Simulation summary

[r2SCAN] diamond cubic Si in Fd-3m, C on Si's site next to Pt on Si's site, charge 0, C3v symmetry, local vibrational mode: the 2nd highest of 2 (remark: less sure, as it changed much in a smaller cell): fractional contribution of the defect's carbon atom to the kinetic energy of the mode = 0.79, fraction of the mode's kinetic energy on a Si atom 1.96 Å from the defect's C atom (larger fraction of 2 such atoms) = 0.04, squared amplitude of the normalised mass-weighted eigenvector on a Si atom 1.96 Å from the defect C, smaller of 2 such values = 0.04, squared amplitude of the normalized mass-weighted eigenvector on a Si atom 1.94 Å from the defect C = 0.03, tilt of the defect C atom's oscillation direction away from ⟨111⟩ = 6 degrees
[r2SCAN] 4H-SiC, pair made of C on the Si site and a P atom occupying a Si lattice site (C_Si–P_Si), 4H polytype, charge +1, C1 symmetry, local vibrational mode: the highest of 7, mostly of atoms other than the defect's C and P, in a phonon gap: fraction of the mode's kinetic energy on one C atom 1.68 Å from the defect C (larger fraction of 2 such atoms) = 0.17, modal kinetic energy fraction (one C at 1.67 Å from the defect C) = 0.11, E_kin(atom)/E_kin(mode) for C at 1.68 Å from the defect C (smaller ratio of 2 such atoms) = 0.08, squared amplitude of the normalized mass-weighted eigenvector on a C atom 1.81 Å from the defect P = 0.05, modal kinetic energy fraction (one C at 1.72 Å from the defect C) = 0.04, squared amplitude of the normalized mass-weighted eigenvector on a C atom 1.84 Å from the defect P = 0.04
[r2SCAN] alpha-Al2O3 in R-3c, N atom occupying an O lattice site (N_O), charge +3, C1 symmetry, local vibrational mode: the only one (remark: the structure may be metastable in r2SCAN; may lie within the host's longitudinal optical band): fractional contribution of the defect's nitrogen atom to the kinetic energy of the mode = 0.55, squared amplitude of the normalised mass-weighted eigenvector on one O atom at a distance of 1.48 Å from the defect N = 0.20, squared amplitude of the normalised mass-weighted eigenvector on one O atom at a distance of 1.51 Å from the defect N = 0.10, vibration angle of the defect's N atom with respect to the c-axis = 14 degrees
[r2SCAN] monoclinic HfO2 in P21/c, N on O's site next to Y on Hf's site, charge +4, at a 3-fold site of O, C1 symmetry, local vibrational mode: the highest of 3, mainly a stretch of O-N: fractional contribution of the defect's nitrogen atom to the kinetic energy of the mode = 0.56, squared amplitude of the normalised mass-weighted eigenvector on one O atom at a distance of 1.25 Å from the defect N = 0.42
[r2SCAN] α-quartz SiO2 in P3221, F on O's site next to F on O's site, charge 0, C1 symmetry, local vibrational mode: the only one, mainly a stretch of Si-F, in a phonon gap (remark: the structure may be metastable in r2SCAN): proportion of the vibrational mode's kinetic energy carried by the defect F with the smaller separation from its closest Si = 0.51, squared amplitude of the normalized mass-weighted eigenvector on a Si atom 1.57 Å from the defect F = 0.41, angle between the c axis and the displacement of the defect F atom with the shorter nearest-Si distance = 39 degrees
[r2SCAN] β-Si3N4 in P63/m, C on Si's site next to interstitial H, charge +1, C1 symmetry, local vibrational mode: the 2nd highest of 5, mainly a stretch of N-C: fractional contribution of the defect's carbon atom to the kinetic energy of the mode = 0.59, squared amplitude of the normalised mass-weighted eigenvector on one N atom at a distance of 1.37 Å from the defect C = 0.22, fractional contribution of the defect's hydrogen atom to the kinetic energy of the mode = 0.04, squared amplitude of the normalised mass-weighted eigenvector on one N atom at a distance of 1.40 Å from the defect C = 0.03, squared amplitude of the normalised mass-weighted eigenvector on one N atom at a distance of 1.41 Å from the defect C = 0.02, vibration angle of the defect's C atom with respect to the c-axis = 85 degrees